DFT results

Formula; Symmetry; Functional; Frequency of the lowest Γ-point optical mode (negative values denote imaginary frequencies) [cm-1]
ordered Hg₀.₄Zn₀.₆Se₀.₈Te₀.₂; R3m; Stillinger-Weber (force field); 31.02
ZrMo₃C₂N₂; C2/m; PET-OMat-S (machine-learned potential); 131.2
Y₄Ag₃Zn; P4/mmm; PBEsol; 53.84
LaFeCoB2; I-4m2; PBEsol; 121.0
V₄Co₅; I4/mmm; SevenNet-0 (machine-learned potential); 107.9
MnNi5; Cmmm; PBEsol; 192.3
Fe₃Co₃Ni; I4mm; EAM (force field); 89.26
MnNi₂; I4₁/amd; PBEsol; 101.3
RbIrTe2; R-3m; PBEsol; 61.47
Mg₃Ir₂CuIn₃; P6̄2m; PET-MAD-S 1.6 (machine-learned potential); 76.92
Y₃Cu₂; Cmmm; MACE-MPA-0 (machine-learned potential); 73.92
TiNb₂Ru₆Al₃; Immm; MACE-MPA-0 (machine-learned potential); 138.1
Rh₃NiB₂; C2/m; PET-OMat-S (machine-learned potential); 68.31
Ta4Nb4Mo; I4/mmm; PBEsol; 98.14
Au₂AgCuIn; R3m; PBEsol; 38.28
ordered TaNiGe₀.₅Si₀.₅; Pmc2₁; PBEsol; 77.70